Calculated properties

1. Ag4GaAl7 (space group P-3m1): r2SCAN meta-GGA imaginary dielectric function ε$_{2}$ (interband only) at 0.5 eV 171, imaginary dielectric function ε$_{2}$ (interband only) at 0.75 eV 107, imaginary dielectric function ε$_{2}$ (interband only) at 1 eV 67, imaginary dielectric function ε$_{2}$ (interband only) at 1.25 eV 41, imaginary dielectric function ε$_{2}$ (interband only) at 1.5 eV 44, imaginary dielectric function ε$_{2}$ (interband only) at 2 eV 23
2. PbCPH6Cl3 (space group Pm): r²SCAN+rVV10 shifted to the HSE06 gap RI (long-wavelength limit) 1.94, electronic contribution to the dielectric constant 3.78, refractive index at 589 nm 2.03, long-wavelength refractive-index anisotropy 0.063, birefringence at 589 nm 0.072, Abbe number 14